DFT results

crystal  space group  theory  DOS near E_F (about ±0.2 eV) [states/eV per atom]
BaIrRhC2  I-4m2  DFT (LDA)  0.205